Computed values

cubic TiN (titanium nitride) (space group Fm-3m), P interstitial migration, in its stable configuration P displaces N and occupies its site, at the highest-energy transition state for 3D diffusion, P coordinated by 2 N and 2 Ti
functional: DFT (r2SCAN)
minimum P-N distance: 1.77 Å
minimum P-Ti distance: 2.11 Å
shortest distance from P to any N site of the undistorted host lattice: 1.50 Å
jump length of P: 1.49 Å